Calculated properties

crystal & system & theory & result \\
\hline
gaseous Mo(NtBu)F2⁺ & doublet, cation of: (tert-butylimido)difluoromolybdenum & ωB97X-D3(BJ) & molybdenum–nitrogen distance 1.654 Å; center-to-ligand Mo-F separation 1.814 Å; angle between two Mo–F bonds 126 °; θ(F–Mo–N) 107 ° \\
gas-phase metathesis MoOCl$_4$ + SiH$_3$N(CH$_3$)$_2$ → MoO(N(CH$_3$)$_2$)Cl$_3$ + SiH$_3$Cl & - & ωB97X-D3(BJ) & Mo–N internuclear separation for the new bond in the first-listed product 1.86 Å; MBO(Mo–N) for the new bond in the first product 1.27; q_Mo (Hirshfeld, product 1) 0.80 e; Si-Cl distance (new bond, second product) 2.05 Å; Mayer bond order of the new Si-Cl bond in the second product 1.13; q(Si) (Hirshfeld, second product) 0.34 e \\